DFT results

| crystal | space group | system | functional | remark | result |
|---|---|---|---|---|---|
| L10 PdFe(110) surface | - | 9.4 Å thick film | PBE | - | total magnetic moment per atom 1.69 μB per atom |
| PaSO | F-43m | P substituting for S, 1 in 8 | r2SCAN | - | cell length a 6.037 Å; average distance from the impurity site to the 4 nearest atoms 2.629 Å; change in average atomic volume 0.454 % |
| W2Mo2GeSi7 | Pm | neutral Ge-on-Mo antisite (site 2 of 2), 24-atom cell | PBEsol | - | average outward breathing displacement of the defect's nearest neighbours 0.060 Å; max. displacement of host atoms 0.091 Å |
| 3R-MoSSe | R3m | isolated sheet, N = 2 layers | SevenNet-l3i5+D3(BJ) (machine-learned potential) | - | energy of cleavage 0.55 J/m2 |
| ordered Mg₀.₅Zn₀.₅Se | P3m1 | - | PBE | - | computed direct gap Eg,dir 1.566 eV |
| Sn₃TaSe₈ | P2/m | isolated sheet, N = 2 layers | r²SCAN+rVV10 | - | E_vac − EF 5.38 eV |
| WSiC₂(11-20) surface | P6₃mc | 7.8 Å thick film | LDA | doubtful: it includes the strain energy of another functional's geometry | surface energy σ 2.38 J/m2 |
| AgAuCa₂Sb₄ | P-4m2 | - | r2SCAN | - | DOS within ~0.4 eV of EF 0.488 states/eV per atom |